First-principles data

monoclinic Li2NaF3 [P2/m], biaxially strained by -0.5% in the (010) plane
functional: DFT (PBEsol)
longest distance from Na to its first shell of neighbours: 2.192 Å
strain normal to the (010) plane: 0.334 %